Computed values

When a dilute Pr dopant in TaHf₄N₄ (I4/m) is calculated with r²SCAN, the dissolution energy of praseodymium is 1.61 eV, the ΔH_sol(Pr) at saturation is 1.72 eV and the V(cell with one Pr solute) − V(pristine cell) is 9.5 Å^3.
When a dilute Pr dopant in Zr₂Hf₃N₄ (C2/m) is calculated with r²SCAN, the dissolution energy of praseodymium is 1.49 eV, the ΔH_sol(Pr) at saturation is 1.49 eV and the V(cell with one Pr solute) − V(pristine cell) is 8.4 Å^3.